Calculated properties

missing oxygen atom with 2 added fluorine atoms near the interface of o-Hf₀.₅Zr₀.₅O₂(100) on a-SiO₂, in o-Hf₀.₅Zr₀.₅O₂, 0.3 Å away from interface 1
functional: r²SCAN
remark: one site in one model; the defect moves or rebonds away from this site; not checked against measurements
binding energy (positive if bound) relative to 2 separate atoms of interstitial F 5.9 Å into the amorphous SiO2 (Fermi level at the VBM of orthorhombic Hf0.5Zr0.5O2): 5.08 eV

(0001) face of ruthenium with 25% of its hcp hollows filled by oxygen in a 2×2 superstructure, surface Ru atom (bonded to 9 Ru, and to C of the adsorbate; 1.1 Å below the adsorbate-free surface's top heavy atom) beside intact adsorbed CF, 0.99 nm⁻² coverage
functional: RPBE ΔSCF on r²SCAN+rVV10 geometries
remark: its lab check passed, but had no case like this; at best metastable, as a reacted form is lower
Ru 3d5/2 core-level binding energy relative to E_F (calibrated against one experimental peak): 279.61 eV
XPS chemical shift of Ru 3d5/2 from the substrate component: -0.39 eV

bare cubic TaN(100), distorted, reaction BH3 → BH2* + H* (dissociative adsorption), cell cross-section 1.54 nm² parallel to the surface
functional: transition-state theory on r²SCAN+rVV10
remark: this method missed its lab check on barriers; its electronic state is in doubt; the ideal slab's distortion is peculiar to this cell
base-10 logarithm of the rate constant (s⁻¹) at 100 °C, with the adsorbed state as the initial state: 3.8
base-10 logarithm of the rate constant (s⁻¹) at 200 °C, with the adsorbed state as the initial state: 5.9
base-10 logarithm of the rate constant (s⁻¹) at 300 °C, with the adsorbed state as the initial state: 7.2
base-10 logarithm of the rate constant (s⁻¹) at 400 °C, with the adsorbed state as the initial state: 8.2

hafnium oxide (Pca2₁), In on the Hf site (In_Hf), net magnetization 1 μB (q = -2), 0 μB (q = -3)
functional: r²SCAN
remark: one charge is never the lowest (negative U); the same atoms are lower as another defect
ΔQ in the one-dimensional configuration coordinate diagram (-2/-3): 6.24 amu^½ Å
ΔR_max between charge states -2 and -3: 0.60 Å